Mo$_3$Si (Pm-3n, #223), Mo-rich by 0.2 at.%; RPBE + transition-state theory with r2SCAN vibrations (remark: the same calculation in r2SCAN missed its lab check on diffusion in compounds; a lower path may exist); -d ln D/d(1/k$_{BT}$) at 300 °C, D being the net-transport (not tracer) diffusivity of Mo 3.54 eV; log₁₀(D / cm² s⁻¹) for net Mo transport at 100 °C (non-tracer) -48.3; log₁₀(D / cm² s⁻¹) for net Mo transport at 300 °C (non-tracer) -31.7; log₁₀(D / cm² s⁻¹) for net Mo transport at 400 °C (non-tracer) -27.1
Al$_8$Mo$_3$ (C2/m, #12), 0.2 at% Al above stoichiometry, axes chosen so that β = 101°; r2SCAN + transition-state theory with r2SCAN vibrations (remark: this method missed its lab check on diffusion in compounds; a lower path may exist; uses lower magnetic states in which it wasn't relaxed); activation energy for net-transport (not tracer) diffusion of Mo along the a axis at 300 °C 4.85 eV; lg D of Mo parallel to a at 100 °C, mass-transport diffusivity rather than tracer diffusivity, D in cm² s⁻¹ -67.5; lg D of Mo parallel to a at 300 °C, mass-transport diffusivity rather than tracer diffusivity, D in cm² s⁻¹ -44.6; lg D of Mo parallel to a at 400 °C, mass-transport diffusivity rather than tracer diffusivity, D in cm² s⁻¹ -38.3; pre-exponential factor of the net-transport (not tracer) diffusion coefficient of Mo along a 0.01 cm²/s; a-axis diffusion activation volume of Mo for net transport, not tracer diffusion 0.97 atomic volumes
Mo$_5$Si$_3$ (I4/mcm, #140), Mo-rich by 0.2 at.%; RPBE + transition-state theory with r2SCAN vibrations (remark: the same calculation in r2SCAN missed its lab check on diffusion in compounds; a lower path may exist); diffusion activation energy Q of Mo in the c direction at 300 °C (net atomic transport, not tracer) 3.33 eV; log₁₀ of the c-axis Mo diffusivity for net mass transport (not the tracer diffusivity) in cm²/s at 100 °C -45.1; log₁₀ of the c-axis Mo diffusivity for net mass transport (not the tracer diffusivity) in cm²/s at 300 °C -29.4; log₁₀ of the c-axis Mo diffusivity for net mass transport (not the tracer diffusivity) in cm²/s at 400 °C -25.1
Al$_5$Mo (R-3c, #167), at stoichiometry; RPBE + transition-state theory with r2SCAN vibrations (remark: the same calculation in r2SCAN missed its lab check on diffusion in compounds; a lower path may exist); diffusion activation energy Q of Mo in the c direction at 300 °C (net atomic transport, not tracer) 4.99 eV; log₁₀ of the c-axis Mo diffusivity for net mass transport (not the tracer diffusivity) in cm²/s at 100 °C -65.5; log₁₀ of the c-axis Mo diffusivity for net mass transport (not the tracer diffusivity) in cm²/s at 300 °C -42.0; log₁₀ of the c-axis Mo diffusivity for net mass transport (not the tracer diffusivity) in cm²/s at 400 °C -35.5
Mo (Im-3m, #229); r2SCAN + transition-state theory with r2SCAN vibrations (remark: this method missed its lab check on diffusion in compounds, but not in pure metals); -d ln D/d(1/k$_{BT}$) at 300 °C, D being the net-transport (not tracer) diffusivity of Mo 4.45 eV; log₁₀(D / cm² s⁻¹) for net Mo transport at 100 °C (non-tracer) -61.6; log₁₀(D / cm² s⁻¹) for net Mo transport at 300 °C (non-tracer) -40.6; log₁₀(D / cm² s⁻¹) for net Mo transport at 400 °C (non-tracer) -34.8; D$_0$ of Mo for net transport (not tracer diffusion) 0.04 cm²/s; activation volume describing the pressure dependence of the net-transport, non-tracer diffusivity of Mo 0.63 atomic volumes
Mo$_3$Al (Pm-3n, #223), at stoichiometry; PBEsol + transition-state theory with r2SCAN vibrations (remark: the same calculation in r2SCAN missed its lab check on diffusion in compounds; a lower path may exist); -d ln D/d(1/k$_{BT}$) at 300 °C, D being the net-transport (not tracer) diffusivity of Mo 4.80 eV; log₁₀(D / cm² s⁻¹) for net Mo transport at 100 °C (non-tracer) -65.7; log₁₀(D / cm² s⁻¹) for net Mo transport at 300 °C (non-tracer) -43.0; log₁₀(D / cm² s⁻¹) for net Mo transport at 400 °C (non-tracer) -36.8